Simulation summary

* tetragonal YV₂Ga₂ (#139): hybrid DFT (HSE06) formation energy per atom -0.33 eV/atom
* CuAl2-type Ta₂Ni: hybrid DFT (HSE06) lowest q = 0 optical phonon frequency ν_opt (minus sign if imaginary) 62.74 1/cm
* monoclinic Ga₂Se₂S₃ (#12): r²SCAN+D4 V/N 22.8 Å³ per atom
* tetragonal V₄MoAl (#123): DFT (PBEsol) lowest q = 0 optical phonon frequency ν_opt (minus sign if imaginary) 103.0 1/cm, basal-plane ρ_e-ph at 300 K 26.18 uOhm cm, phonon resistivity ρ_ph parallel to c at T = 300 K 42.51 uOhm cm, e-ph coupling constant 0.419, electron mean free path λ (300 K) 4.432 nm